First-principles data

Ta$_3$Fe$_4$AlSb$_2$ in P3m1, no. 156 by DFT-r2SCAN → average volume per atom 15.4 A^3/atom